Crystal & Symmetry & Theory & Result \\
\hline
A-site-ordered perovskite BiCu3Cr4O12 & - & r2SCAN+U & interband ε2 (3 eV) 4.0; interband ε2 (5 eV) 6.9 \\
tetragonal YPt2GeSi & P4/nmm, #129 & r2SCAN & interband ε2 (0.5 eV) 41; interband ε2 (0.75 eV) 25; interband ε2 (1 eV) 23; interband ε2 (1.25 eV) 20; interband ε2 (1.5 eV) 15; interband ε2 (2 eV) 10 \\
Ta4NiP & P4/mcc & r2SCAN & interband ε2 (0.5 eV) 66; interband ε2 (0.75 eV) 42; interband ε2 (1 eV) 40; interband ε2 (1.25 eV) 33; interband ε2 (1.5 eV) 36; interband ε2 (2 eV) 28 \\
Ba2Ir3 & Cmce & r2SCAN & interband ε2 (0.5 eV) 43; interband ε2 (0.75 eV) 34; interband ε2 (1 eV) 22; interband ε2 (1.25 eV) 25; interband ε2 (1.5 eV) 23; interband ε2 (2 eV) 15 \\
monoclinic Sr3CuAu & C2/m, #12 & r2SCAN & interband ε2 (0.5 eV) 71; interband ε2 (0.75 eV) 44; interband ε2 (1 eV) 29; interband ε2 (1.25 eV) 20; interband ε2 (1.5 eV) 15; interband ε2 (2 eV) 7.6 \\
tetragonal Pt9AgGa2 & P4/mmm, #123 & r2SCAN & interband ε2 (0.5 eV) 72; interband ε2 (0.75 eV) 59; interband ε2 (1 eV) 44; interband ε2 (1.25 eV) 34; interband ε2 (1.5 eV) 31; interband ε2 (2 eV) 31 \\
tetragonal BaIrIn3 & I4mm, #107 & r2SCAN & interband ε2 (0.5 eV) 59; interband ε2 (0.75 eV) 37; interband ε2 (1 eV) 37; interband ε2 (1.25 eV) 29; interband ε2 (1.5 eV) 20; interband ε2 (2 eV) 10 \\
hexagonal NaMo3Se3 & P63/m, #176 & r2SCAN & interband ε2 (3 eV) 14; interband ε2 (5 eV) 12 \\